Simulation summary

- BiSbTe2Br2 [Pm], on the lattice of BiSbTe2I2: RS-DDH theoretical direct band gap 1.760 eV